{"formula": "lone scandium atom on a free-standing one-layer 1T-HfSe2 membrane with one missing Se atom in the top face", "case": "where it lands from above, in a periodic sheet of 47 atoms", "xc": "r2SCAN+rVV10", "remark": "the spin state depends on the k-mesh", "highest filled level relative to the vacuum (on the atom's side) [eV]": -4.50, "lowest empty level relative to the vacuum (on the atom's side) [eV]": -4.37}